First-principles data

compound & space group & system & functional & remark & adsorption energy per F atom (against ½ F2, negative if bound, without zero-point energy) [eV] \\
\hline
Ag & #225 & freestanding 1.19-nm-thick (111)-oriented thin film, 5 atomic layers thick, top surface covered by an ordered fluorine overlayer at 6.9 atoms nm⁻² & RPBE on rescaled r2SCAN geometries & not checked against measurements & -2.22 \\
TaAs & #109 & freestanding 1.17-nm-thick (001)-oriented thin film, 8 atomic planes, different top and bottom terminations (top: Ta), ordered array of 8.4 F adatoms per nm² on the upper surface & RPBE on rescaled r2SCAN geometries & not checked against measurements & -4.69 \\